Within DD-r2SCAN, an Ir-for-Al substitution in aluminium nitride (total spin moment of 3 μB in the -1 charge state and 2 μB in the -2 charge state) (remark: the carrier changes its orbital on the way; such barriers missed their lab check, and real ones can be far lower) is found to have a Marcus barrier height for electron trapping at the defect with charge -1 of 0.15 eV.
A N-for-O substitution in magnesium monoxide (total spin moment of 1 μB in the 0 charge state and 0 μB in the -1 charge state) was studied in HISS (remark: from an extrapolated curve; such barriers missed their lab check, and real ones can be far lower), where its Marcus barrier height for electron trapping at the defect with charge 0 equals 1.91 eV, its classical hole capture barrier at charge -1 from the configuration coordinate diagram equals 0.60 eV and its Marcus activation energy for hole capture by the defect in charge state -1 equals 0.56 eV.
Within DD-r2SCAN, Ge on Si's site next to Zr on Si's site in α-quartz SiO2 (P3221) (net spin 0 μB at charge 0 and 1 μB at charge -1) (remark: the same atoms are lower as another defect; the pair isn't bound at some charges; one vibration describes it poorly; the carrier changes its orbital on the way; from an extrapolated curve; such barriers missed their lab check, and real ones can be far lower) is found to have a Marcus barrier height for electron trapping at the defect with charge 0 of 0.20 eV and a Marcus activation energy for hole capture by the defect in charge state -1 of 1.79 eV.
Within hybrid DFT (HSE06), Sn on In's site next to a vacancy of O in bixbyite In2O3 (Ia-3) (on the In site with 6 O neighbours at a mean 2.19 Å, net spin 1 μB at charge +2 and 0 μB at charge +1) (remark: one charge is never the lowest (negative U); the pair isn't bound at some charges; the host also self-traps holes; from an extrapolated curve; such barriers missed their lab check, and real ones can be far lower) is found to have a Marcus activation energy for hole capture by the defect in charge state +1 of 0.61 eV.
Within HISS, the complex formed by interstitial N and a Ti-for-Hf substitution in monoclinic hafnium(IV) oxide (total spin moment of 0 μB in the +3 charge state and 1 μB in the +2 charge state, with a metastable structure in the +3 charge state) (remark: such barriers missed their lab check, and real ones can be far lower) is found to have a Marcus barrier height for electron trapping at the defect with charge +3 of 1.86 eV.
Within HISS, the complex formed by a N monovacancy and a P-for-Si substitution in beta-trisilicon tetranitride (P63/m, no. 176) (N site with 3 Si ligands, mean bond length 1.74 Å, net spin moment 0 μB when the charge is -2 and 1 μB when it is -3) (remark: a lower electronic state was found; it has rearranged away from the named sites; other motions may carry the capture; such barriers missed their lab check, and real ones can be far lower) is found to have a Marcus activation energy for hole capture by the defect in charge state -3 of 1.19 eV.
An As-for-O substitution in monoclinic zirconium(IV) oxide (P21/c, no. 14) (oxygen site having 4 zirconium neighbours, mean distance 2.21 Å, excess of spin-up over spin-down worth 0 μB at charge +5 and 1 μB at charge +4, charge +5 relaxed to a metastable form) was studied in DFT (r2SCAN) (remark: it has rearranged away from the named sites; one charge is never the lowest (negative U); an unsure charge correction; the carrier changes its orbital on the way; such barriers missed their lab check, and real ones can be far lower), where its Marcus barrier height for electron trapping at the defect with charge +5 equals 0.21 eV.
The complex formed by a substitutional Se dopant and a substitutional S dopant in elemental silicon (total spin moment of 1 μB in the +1 charge state and 0 μB in the 0 charge state) was studied in hybrid DFT (HSE06) (remark: depends on the cell's size; such barriers missed their lab check, and real ones can be far lower), where its Marcus barrier height for electron trapping at the defect with charge +1 equals 0.19 eV.
Within hybrid DFT (HSE06), an Al monovacancy in aluminium arsenide (total spin moment of 2 μB in the -1 charge state and 1 μB in the -2 charge state) (remark: the spin is unsure; the carrier changes its orbital on the way; such barriers missed their lab check, and real ones can be far lower) is found to have a Marcus barrier height for electron trapping at the defect with charge -1 of 0.52 eV and a Marcus activation energy for hole capture by the defect in charge state -2 of 0.51 eV.
Within DD-r2SCAN, a Zn-for-Hf substitution in ordered Hf0.5Zr0.5O2 (Pc, no. 7) (total spin moment of 0 μB in the 0 charge state and 1 μB in the -1 charge state) (remark: a lower electronic state was found; one charge is never the lowest (negative U); one vibration describes it poorly; the carrier changes its orbital on the way; such barriers missed their lab check, and real ones can be far lower) is found to have a Marcus barrier height for electron trapping at the defect with charge 0 of 0.05 eV.